crystal & symmetry & system & method & remark & result \\
\hline
amorphous phase of InGaZnO$_{4}$ (270 K/ps quench) & - & Ga atom (neighbours O at 1.83, 1.84 and 1.89 Å; H at 1.65 Å; nearest metal Ga at 3.06 Å; 1.65 Å from the defect) at an O vacancy holding two H (charge 0; as two H on metals; the missing O was bonded to 1 In, 1 Ga and 2 Zn; nearest metals Ga at 1.9 Å, Zn at 2.1 Å, Zn at 3.1 Å, In at 3.3 Å and In at 3.4 Å) & HSE06 ΔSCF on r²SCAN geometries & not checked against measurements; a learned potential made the glass; includes a lasting rearrangement of the glass & Ga 2p BE shift vs. mean Ga BE of the defect-free film -0.03 eV \\
beta-Ga2O3 & C2/m & C on O's site next to a vacancy of O, charge 0, on the Ga site with 4 O at 1.84 to 1.87 Å, the O site with 3 Ga at 1.84 to 1.94 Å and the O site with 4 Ga at 1.87 to 2.07 Å, atom: Ga with 1 C at 1.92 Å and 4 O at 1.93 to 2.15 Å, 1.9 Å from the defect & PBEsol ΔSCF on r²SCAN geometries & such values missed their lab check, which had only other elements & Ga 2p binding energy shift with respect to the corresponding site in the pristine bulk -0.47 eV; Ga 2p core-level shift with respect to the site-averaged pristine bulk value -0.54 eV \\